AgCu2TaTe2S2 in P222 by DFT-r2SCAN => ΔEf -0.50 eV/atom
Ho2MgHfO6 (holmium magnesium hafnium oxide) in P21/c, #14 by DFT-r2SCAN => ΔEf -3.69 eV/atom